{"compound": "monoclinic HfO2", "space_group": "P21/c", "system": "Br on O's site, charge +3, on the O site with 3 Hf at 2.04 to 2.14 Å, atom: O with 1 Br at 2.00 Å and 3 Hf at 2.16 to 2.31 Å, 2.0 Å from the defect", "method": "HSE06 ΔSCF on r2SCAN geometries", "remark": "such values missed their lab check", "ΔEB(O 1s) relative to the same site in the perfect lattice [eV]": 1.42, "ΔEB(O 1s) relative to the perfect-crystal O site average [eV]": 1.16}
{"compound": "β-Ga2O3", "space_group": "C2/m", "system": "Bi on Ga's site, charge +2, on the Ga site with 6 O at 1.94 to 2.07 Å, atom: O with 3 Ga at 1.92 to 2.16 Å and 1 Bi at 2.14 Å, 2.1 Å from the defect", "method": "PBEsol ΔSCF on r2SCAN geometries", "remark": "such values missed their lab check", "ΔEB(O 1s) relative to the same site in the perfect lattice [eV]": 1.07, "ΔEB(O 1s) relative to the perfect-crystal O site average [eV]": 1.18}
{"compound": "a-InGaZnO₄", "system": "O atom (neighbours Ga at 1.96 Å (which has 6 O), In at 2.10 Å (6 O), In at 2.14 Å (5 O); 2.59 Å from the defect) at interstitial H (charge -1; as H on metal; nearest metals In at 1.8 Å, In at 1.8 Å, Ga at 2.7 Å, Ga at 3.1 Å and In at 3.2 Å)", "method": "r2SCAN ΔSCF", "remark": "not checked against measurements; a learned potential made the glass; usually not the lowest form at this charge; without the cell's charged background, about 0.2 eV higher per unit of positive charge", "O 1s binding energy relative to the average for oxygen in the defect-free film [eV]": -1.01}
{"compound": "amorphous oxide of Ga and Zn in the atomic ratio 1:1", "system": "O atom (of those within 4 Å) whose 1s level changes most at an O vacancy (charge 0)", "method": "LAK ΔSCF on r2SCAN geometries", "remark": "not checked against measurements; a learned potential made the glass", "O 1s ⟨ΔEb⟩ over 8 sites (zero at the mean O binding energy of the film without defects) [eV]": -0.12, "ΔBE(O 1s) relative to the O mean in the defect-free film (min of 8 sites) [eV]": -1.14, "O 1s chemical shift with respect to the average O 1s binding energy in the defect-free film, highest of 8 sites [eV]": 0.72, "intersite spread in the chemical shift of the O 1s photoelectron binding energy (1σ, 8 sites) [eV]": 0.63}